Simulation summary

* ordered ZrSi0.75Ge0.25 (P2/m): DFT (PBEsol) (remark: doubtful: it includes the strain energy of another functional's geometry) formation energy -0.65 eV per atom
* PtHfSSe3, freestanding sheet: hybrid DFT (HSE06) (remark: doubtful) E_vac − E_VBM 5.96 eV